Q: What does HSE06 give for N replacing P (NP) in cubic boron monophosphide (neutral charge state)?
A: The separation between the nitrogen atom and each of its 4 nearest boron atoms is 1.70 angstrom and the force constant k of the N–B stretch (4 nearest B atoms) is 3.5 eV/Å².